amorphous Mo36Si24C40 (melt-quenched) was studied in DFT (PBEsol) (remark: some light atoms bonded to each other; a learned potential made the glass), where its density equals 6.42 g cm⁻³.